Computed values

SnPbGeSi in I2_12_12_1 by PBEsol -> N(E) within ~0.4 eV of E_F 0.145 states/eV per atom, enthalpy of mixing ΔH_mix from the I212121 end members Sn2GeSi and Pb2GeSi -1.260 meV atom⁻¹
SrCaAu2Sb2 in Cm by SOGGA11 -> N(E) within ~0.4 eV of E_F 0.270 states/eV per atom
RhPt5 in P2/m by LDA (VWN) -> N(E) within ~0.4 eV of E_F 1.582 states/eV per atom
Sr2AgAuBi2 in Cm by HSE06 -> N(E) within ~0.4 eV of E_F 0.042 states/eV per atom
AlCd in P-3m1, superlattice with a 2 + 2 repeat by HSE06 (remark: doubtful: differences from other cells or methods may come from unequal k-meshes, smearings or other settings) -> N(E) within ~0.4 eV of E_F 0.301 states/eV per atom
Ga4AlPN3Sb in Cm by PBEsol (remark: doubtful) -> N(E) within ~0.4 eV of E_F 0.115 states/eV per atom
VSeCl in P2_1/m by optB88-vdW (remark: doubtful: the result may owe much to the strain of another method's geometry) -> N(E) within ~0.4 eV of E_F 0.623 states/eV per atom, spin polarisation near the Fermi level -13.91 %, largest on-site spin moment 0.310 μB
Ga6N3PAs2 in P31m by HSE06 -> N(E) within ~0.4 eV of E_F 0.070 states/eV per atom